DFT results

| Formula | Symmetry | Functional | Calculated G0W0+SOC direct band gap [eV] | Calculated ΔE_g (direct minus fundamental, SOC-corrected G0W0) [eV] |
|---|---|---|---|---|
| Hf1 N2 Zn1 | Pna21 | G0W0@r2SCAN (with r2SCAN's spin-orbit coupling added) | 4.28 | 0.57 |